Calculated properties

* Sr$_{2}$ZnAsP (Cmc2$_{1}$), mobile holes (h⁺): HSE06+SOC S at carrier concentration 1e+18 cm⁻³ and T = 300 K 404 uV/K, S at carrier concentration 1e+19 cm⁻³ and T = 300 K 218 uV/K, S at carrier concentration 1e+20 cm⁻³ and T = 300 K 94 uV/K, S at carrier concentration 1e+21 cm⁻³ and T = 300 K 39 uV/K
* Sr$_{3}$TiTaO$_{7}$ (Imm2): r2SCAN+U atomic volume 13.6 Å3/atom
* AgSO$_{4}$·H$_{2}$O (P$\bar{1}$): r2SCAN+rVV10 vibrational Helmholtz energy A$_{vib}$ at 50 K 135 meV per atom, vibrational Helmholtz energy A$_{vib}$ at 100 K 133 meV per atom, vibrational Helmholtz energy A$_{vib}$ at 200 K 124 meV per atom, vibrational Helmholtz energy A$_{vib}$ at 298 K 110 meV per atom, vibrational Helmholtz energy A$_{vib}$ at 600 K 37 meV per atom, vibrational Helmholtz energy A$_{vib}$ at 1000 K -107 meV per atom
* RbZnBe$_{3}$F$_{9}$ (P$\bar{6}$c2): r2SCAN energy above the hull (EAH) 0.0 meV per atom, cohesive energy E$_{c}$ 4.82 eV/atom, mass density 3.10 g/cc
* double perovskite Sr$_{2}$ErMoO$_{6}$: r2SCAN+U atomic volume 13.7 Å3/atom
* GdCuO$_{2}$ (R$\bar{3}$m), at 300 K: r2SCAN phonon frequency at which cumulative κ$_{lat}$ reaches 50% of the total 45 1/cm, phonon frequency at which cumulative κ$_{lat}$ reaches 90% of the total 114 1/cm
* ilmenite-type CaSnO$_{3}$: r2SCAN α$_{V}$/3 at 300 K 6.8 ppm/K, average linear CTE (300–1000 K) 8.2 ppm/K, direction-averaged linear thermal expansivity at 300 K from a full quasi-harmonic calculation 7.0 ppm/K, Gruneisen constant at 300 K 1.11, rate of pressure rise with temperature at constant volume at 300 K 2.7 MPa/K, relative volume increase due to zero-point motion 0.70 % of volume
* InPS$_{4}$ (I$\bar{4}$), at 600 K: r2SCAN lattice contribution to the thermal conductivity parallel to a 1.6 W/mK, lattice thermal conductivity κ$_{l}$ in the b direction 1.6 W/mK, κ$_{L}$ along c 2.0 W/mK
* La2Ti2O7 (Cmc21): r2SCAN high-frequency dielectric constant ε$_{∞}$ 5.15, ionic dielectric constant ε$_{ion}$ 53.6, refr. index 2.27, optical birefringence 0.101, below-bandgap Fresnel reflectance 0.151, high-frequency polarizability α$_{∞}$ 19.3 Å³ per formula unit
* LaCr(PO$_{4}$)$_{2}$ (P$\bar{3}$): r2SCAN+U vibrational Helmholtz energy A$_{vib}$ at 50 K 91 meV per atom, vibrational Helmholtz energy A$_{vib}$ at 100 K 89 meV per atom, vibrational Helmholtz energy A$_{vib}$ at 200 K 81 meV per atom, vibrational Helmholtz energy A$_{vib}$ at 298 K 67 meV per atom, vibrational Helmholtz energy A$_{vib}$ at 600 K -8 meV per atom, vibrational Helmholtz energy A$_{vib}$ at 1000 K -159 meV per atom
* InTaS2 (P-6m2): r2SCAN minimum Ta–S interatomic distance 2.46 Å, minimum In–S interatomic distance 2.85 Å
* Cd$_{2}$ZnSe$_{2}$S (Cmc2$_{1}$), mobile holes (h⁺): HSE06+SOC S at carrier concentration 1e+18 cm⁻³ and T = 600 K 599 uV/K, S at carrier concentration 1e+19 cm⁻³ and T = 600 K 403 uV/K, S at carrier concentration 1e+20 cm⁻³ and T = 600 K 221 uV/K, S at carrier concentration 1e+21 cm⁻³ and T = 600 K 87 uV/K
* SrYAgS$_{3}$ (C2/m), free carriers (electrons): r2SCAN+SOC maximum S²σ/τ at 300 K 3.3 ×10¹⁰ W/(m K² s), maximum S²σ/τ at 600 K 9.2 ×10¹⁰ W/(m K² s), maximum S²σ/τ at 900 K 16 ×10¹⁰ W/(m K² s)
* La$_{2}$Be$_{2}$GeO$_{7}$ (P$\bar{4}$2$_{1}$m): r2SCAN electron Fröhlich parameter α$_{e}$ 2.18, polaronic binding energy of a conduction electron 148 meV, polaron-renormalized electron effective mass 0.87 m_0, Fröhlich α (holes) 4.61, polaron binding energy E$_{p}$ (holes) 326 meV, hole polaron effective mass 8.3 m_0
* Ag$_{3}$VSe$_{4}$ (P$\bar{4}$3m): r2SCAN+rVV10 (remark: without LO-TO splitting) highest-frequency Γ mode without LO–TO splitting 306 1/cm
* Mg$_{3}$RuO$_{6}$ (R$\bar{3}$), at 300 K: r2SCAN frequency at which the normalised accumulated lattice thermal conductivity for 100 nm crystallites reaches 50% 83 1/cm, frequency at which the normalised accumulated lattice thermal conductivity for 100 nm crystallites reaches 90% 296 1/cm